Computed values

At the PBE0-D3(BJ) level, the gas-phase reaction Y(SH)3 → Y(SH)2 + SH shows an Y-L bond length in the reactant (L = leaving ligand, bound through S) of 2.544 Å, a cumulative Wiberg-Mayer bond order of the leaving ligand to the remaining fragment of 1.01, a relaxed force constant (1/compliance constant) of the scissile bond of 155 N/m, a q_Bader(LG), reactant (LG = leaving group) of -0.67 e and a D_e to unrelaxed fragments of 400 kJ/mol.